Simulation summary

r2SCAN predicts that CsRb3Tl2Ag2Te4 (Pm) (remark: without LO-TO splitting) has a top zone-centre optical mode of 137 cm^-1. HSE06 predicts that VMoSi4 (C2/m) has a lowest zone-centre optic mode frequency (negative when imaginary) of 239.2 cm^-1. r2SCAN predicts that ZnCd3Se2Te2 (Cmm2) has a density of 5.599 g/cc, an average distance from each atom to its closest neighbor of 2.606 angstrom, a unit cell dimension a of 8.793 angstrom, a b lattice parameter of 8.861 angstrom, a length of lattice vector c of 6.211 angstrom and a Zn-site bond length averaged over the 4 nearest neighbours of 2.575 angstrom. PBEsol predicts that Fe3MgSn2 intermetallic (P6/mmm) has a K_0 of 112 GPa. MS2 gives Ga2AlN3 (I-4m2) (-1.5% biaxial strain in the (110) plane) an average volume per atom of 11 Å³/atom. LDA gives the magnesium cadmium selenide MgCd4Se5 (R3m) (-2.4% biaxial strain in the (0001) plane) a computed band gap of 0.6 eV. LDA+SOC gives HfTeCl2 (R3m) a CBM effective mass of 0.55 m₀. AM05 gives RhAg2Ga intermetallic (P4/mmm) a ΔE_f of -0.2 eV per atom. HISS+SOC predicts that Mg2LaZn2 intermetallic (I4/mmm) (-1% biaxial strain in the (110) plane) has a computed band gap of 0.0 eV. r2SCAN gives Ga2AlB2Sb5 (R3m) (remark: without LO-TO splitting) a top zone-centre optical mode of 572 cm^-1. PBEsol predicts that MgSc2GeO6 (R3) has a K_0 of 167 GPa. r2SCAN gives CsRbK2Au2Sb2 (Pm) a CBM effective mass of 0.44 m₀. HSE06 gives SnGe (P-6m2) an average volume per atom of 29 Å³/atom. LDA gives Ti2Zn intermetallic (P63/mmc) (on the lattice of Ti2Al) a magnetization M of 0.0 Bohr magnetons per atom. PBEsol gives the lanthanum palladium tin arsenide La2Pd2SnAs (P-6m2) (remark: without LO-TO splitting) a top zone-centre optical mode of 220 cm^-1. rev-vdW-DF2 predicts that AgAlSeS (Cc) has a m_h* (harmonic average over directions) of 0.492 m₀.